Q: What does r2SCAN+SOC give for Al2ScLa(110) in P4/mmm (7.5 Å thick film)?
A: The γ_surf is 1.11 J/m².

Q: What does PBEsol give for PtRu5(11-20) in P-6m2 (4.1 Å thick film)?
A: The γ_surf is 3.35 J/m².

Task: estimate the TM result for Ti5Ge(100) in Cmmm (5.8 Å thick film) (remark: doubtful: it includes the strain energy of another functional's geometry).
Answer: γ_surf 2.06 J/m²

Q: What does HISS+SOC give for Al8Ir2V(001) in Immm (5.5 Å thick film) (remark: doubtful: it includes the strain energy of another functional's geometry)?
A: The γ_surf is 2.39 J/m².

Q: What does HSE06 give for AlLa6Sb2(10-10) in P-62m (14.7 Å thick film) (remark: doubtful: it includes the strain energy of another functional's geometry)?
A: The γ_surf is 0.72 J/m².

Task: estimate the r2SCAN+rVV10 result for ordered Hg0.5Zn0.5Te(110) in I-42d (8.9 Å thick film).
Answer: γ_surf 0.34 J/m²

Q: What does r2SCAN+D3(BJ) give for magnesium metatitanate(100) in P-1 (10.0 Å thick film)?
A: The γ_surf is 1.03 J/m².

Task: estimate the r2SCAN result for Mg2CaS3(010) in Immm (10.8 Å thick film).
Answer: γ_surf 0.44 J/m²

Q: What does HISS give for Ag2Au2Mg3(0001) in R-3m (6.7 Å thick film) (remark: doubtful: it includes the strain energy of another functional's geometry)?
A: The γ_surf is 0.92 J/m².

Task: estimate the r2SCAN result for CoIr(11-20) in P-6m2 (7.9 Å thick film).
Answer: γ_surf 2.76 J/m²

Q: What does TM give for the (11-20) surface of Bi2AsS in R-3m (6.0 Å film) (remark: doubtful: it includes the strain energy of another functional's geometry)?
A: The γ_surf is 0.61 J/m².

Q: What does LDA give for Cu3PdPt2(110) in P4/mmm (5.8 Å thick film) (remark: doubtful: it includes the strain energy of another functional's geometry)?
A: The γ_surf is 2.45 J/m².

Task: estimate the LAK result for c-boron arsenide(110) (11.8 Å thick film) (remark: doubtful: it includes the strain energy of another functional's geometry).
Answer: γ_surf 1.61 J/m²

Task: estimate the HSE06 result for CsCl-type AuSc(110) (4.7 Å thick film) (remark: doubtful: it includes the strain energy of another functional's geometry).
Answer: γ_surf 1.21 J/m²

Q: What does HSE06 give for the (100) surface of Ag7Cu2 in P-1 (9.3 Å film) (remark: doubtful: it includes the strain energy of another functional's geometry)?
A: The γ_surf is 0.96 J/m².

Task: estimate the HSE06 result for the (110) surface of CaPtZn3 in Cmcm (20.5 Å film) (remark: doubtful: it includes the strain energy of another functional's geometry).
Answer: γ_surf 0.96 J/m²

Task: estimate the PET-OMat-S (machine-learned potential) result for Y6SiTe3S2(100) in C2/m (10.0 Å thick film).
Answer: γ_surf 0.93 J/m²

Task: estimate the HSE06 result for Al3Ca2(100) in Fdd2 (12.7 Å thick film) (remark: doubtful: it includes the strain energy of another functional's geometry).
Answer: γ_surf 0.90 J/m²

Q: What does PBEsol give for SnPbSr2O6(010) in P21/c (11.8 Å thick film)?
A: The γ_surf is 1.08 J/m².

Q: What does MACE-MPA-0 (machine-learned potential) give for ε′-iron monohydride(11-20) (3.9 Å thick film)?
A: The γ_surf is 2.20 J/m².

Task: estimate the MACE-MPA-0 (machine-learned potential) result for SnCuPd4(010) in C2/m (17.2 Å thick film).
Answer: γ_surf 1.30 J/m²

Task: estimate the PBEsol result for the (10-10) surface of Nb2V3Al in P63/mmc (8.4 Å film).
Answer: γ_surf 2.71 J/m²

Q: What does PBEsol give for Ga3Ni2Ca3(010) in C2/m (6.1 Å thick film)?
A: The γ_surf is 1.28 J/m².

Q: What does PBEsol+U give for the (001) surface of MgV2O6 in C2/c (5.4 Å film) (remark: doubtful: it includes the strain energy of another functional's geometry)?
A: The γ_surf is 0.80 J/m².